First-principles data

crystal  symmetry  system  method  remark  work function [eV]  measured
bct Sn  I4/mmm  (001) surface, 11.8 Å film  HSE  -  4.22  Sn (β, tetragonal, I41/amd): work function 4.38 eV (photoelectric)
AlCuCoIr  -  slab model of the (110) surface, about 8 Å thick, with nickel in place of the outermost aluminum  HSE03  doubtful  4.47  -
(001)-oriented AuYSi surface  Pnma  thickness t = 15.4 Å  GGA-PBEsol  -  3.16  -
(100)-oriented Zn$_5$Ag$_4$ surface  I4/mmm  thickness t = 16.5 Å  OFR2  -  4.14  -
IrYb  -  slab model of the (110) surface, ≈12-Å-thick layer  HSE  -  3.44  -
Mg3TiRh4  R-3m  (10-10) surface, 5.0 Å film  HSE  -  3.77  -
(10$\bar{1}$0)-oriented GaPd$_2$Sr surface  P6$_3$/mmc  thickness t = 3.8 Å  HSEsol  -  2.97  -
Mo$_2$WTa$_2$S$_{10}$  Cm  two-dimensional (2D) nanosheet, 1L  rVV10  -  5.94  -
SnZrHfSe$_6$  -  Bi-for-Zr substitution in a sheet, 1 out of 4  HSE  -  6.40  -
ZrAu2  -  (110) film, about 10 Å thick  vdW-DF-cx  -  4.50  -
(0001)-oriented In$_2$Au$_2$Ni$_3$ surface  R$\bar{3}$m  thickness t = 20.0 Å  HSEsol  -  4.60  -
(11$\bar{2}$0)-oriented Y$_3$Sb$_2$S surface  P$\bar{3}$m1  thickness t = 12.5 Å  GGA-PBEsol  -  3.67  -
ZrB12  Fm-3m  (001) surface, 7.4 Å film  optB88-vdW  -  5.61  -
(11$\bar{2}$0)-oriented MoWGe$_2$ surface  P$\bar{6}$m2  thickness t = 6.3 Å  GGA-PBEsol  -  4.38  -
(110)-oriented Zn$_4$Ru surface  I4/m  thickness t = 17.7 Å  BLYP  -  3.32  -
(110)-oriented half-Heusler RhTiSb surface  -  thickness t = 6.4 Å  DFT-LDA  -  4.49  -
(101)-oriented In$_2$Rh surface  I4/mcm  thickness t = 6.4 Å  r²SCAN  -  4.45  -
(010)-oriented Ga$_2$AgSc$_2$ surface  C2/m  thickness t = 8.5 Å  DFT-LDA  -  4.17  -
(010)-oriented InBi$_2$SbTe$_6$ surface  Imm2  thickness t = 12.7 Å  r²SCAN  doubtful: the cells may differ in a second way, such as a distortion that only some of them made, so their differences needn't come from the stated change  4.41  -
(101)-oriented CuPd$_5$Mg$_4$ surface  P4/mmm  thickness t = 12.3 Å  GGA-PBEsol  -  3.80  -
(10$\bar{1}$0)-oriented Ga$_2$RuY$_6$ surface  P$\bar{6}$2m  thickness t = 6.7 Å  HSE  -  3.05  -
(10$\bar{1}$1)-oriented Zn$_6$Mg$_6$Ca surface  P6/mmm  thickness t = 8.4 Å  r²SCAN  -  3.86  -
(10$\bar{1}$0)-oriented Al$_3$PdCo$_2$Zr$_3$ surface  P$\bar{6}$2m  thickness t = 12.0 Å  vdW-DF-cx  -  3.36  -
(001)-oriented Al$_2$Ga$_5$Zn$_4$ surface  C2/m  thickness t = 12.1 Å  N12  -  4.03  -